| crystal | symmetry | system | method | result |
|---|---|---|---|---|
| Nb2WSi6 | C222 | on the lattice of V2WSi6 | PBEsol | wavenumber of the lowest-lying optical phonon at the Brillouin zone centre (negative if imaginary) 151.2 cm⁻¹ |
| ordered Mg$_{0.5}$Cd$_{0.5}$S | R3m | - | PBEsol | wavenumber of the lowest-lying optical phonon at the Brillouin zone centre (negative if imaginary) 58.19 cm⁻¹; average lattice thermal conductivity at room temperature 11.97 W/m·K; lattice thermal conductivity κ$_{⊥}$ (normal to c) at room temperature 13.45 W/m·K; c-axis lattice thermal conductivity at room temperature 9.011 W/m·K; isotopically pure lattice thermal conductivity κ$_{pure}$ at room temperature, averaged over x, y and z 12.40 W/m·K |
| GaRh$_{2}$V | Fm-3m | - | PBEsol | wavenumber of the lowest-lying optical phonon at the Brillouin zone centre (negative if imaginary) 138.7 cm⁻¹ |
| HfZnCu$_{2}$S$_{4}$ | I-42m | +0.8% isotropic strain within the (001) plane | r2SCAN | wavenumber of the lowest-lying optical phonon at the Brillouin zone centre (negative if imaginary) 66.89 cm⁻¹; mean electronic dielectric constant ε$_{∞}$ 7.459; direction-averaged n(0) 2.731 |
| Ca2Zn2SeTe3 | Cm | - | r2SCAN | wavenumber of the lowest-lying optical phonon at the Brillouin zone centre (negative if imaginary) 28.95 cm⁻¹; mean electronic dielectric constant ε$_{∞}$ 6.633; direction-averaged n(0) 2.576 |
| AuAlS2 | P2/c | +2.25% uniaxial strain along [001] | r2SCAN | wavenumber of the lowest-lying optical phonon at the Brillouin zone centre (negative if imaginary) 47.49 cm⁻¹ |
| CuC$_{4}$N$_{2}$H$_{4}$Cl$_{2}$ | C2/m | - | rVV10 | wavenumber of the lowest-lying optical phonon at the Brillouin zone centre (negative if imaginary) 91.61 cm⁻¹ |
| ZnCdHg2SeTe3 | Pmm2 | - | r2SCAN | wavenumber of the lowest-lying optical phonon at the Brillouin zone centre (negative if imaginary) 21.83 cm⁻¹ |
| GaNiZnBa | R3m | - | PBEsol | wavenumber of the lowest-lying optical phonon at the Brillouin zone centre (negative if imaginary) 55.41 cm⁻¹; phonon-limited in-plane resistivity ρ$_{ab}$ at room temperature 24.75 μΩ cm; e-ph resistivity at room temperature (I ∥ c) 95.14 μΩ cm; electron-phonon coupling strength λ 0.467; electronic mean free path at room temperature 5.195 nm |
| AuAg$_{2}$RbS$_{2}$ | C2/m | - | PBEsol | wavenumber of the lowest-lying optical phonon at the Brillouin zone centre (negative if imaginary) 49.28 cm⁻¹; mean electronic dielectric constant ε$_{∞}$ 5.664; direction-averaged n(0) 2.380 |
| H4GeNCl3 | R3 | - | r²SCAN+D3(BJ) | wavenumber of the lowest-lying optical phonon at the Brillouin zone centre (negative if imaginary) 46.45 cm⁻¹ |
| Mg$_{3}$CaSe$_{4}$ | Cm | at p = 3 GPa | PBEsol | wavenumber of the lowest-lying optical phonon at the Brillouin zone centre (negative if imaginary) 56.24 cm⁻¹; mean electronic dielectric constant ε$_{∞}$ 5.226; direction-averaged n(0) 2.286 |